{"formula": "gas-phase reaction In(NMe2)(OiPr)2 → In(NMe2)(OiPr) + OiPr", "xc": "ωB97M-V//PBE0-D3(BJ)", "remark": "not checked against measurements", "DH_298 (bond dissociation enthalpy) [kJ mol⁻¹]": 306.0, "reaction free energy at 298 K and 1 bar [kJ mol⁻¹]": 248, "reaction free energy at 500 K and 1 bar [kJ mol⁻¹]": 206, "reaction free energy at 700 K and 1 bar [kJ mol⁻¹]": 163}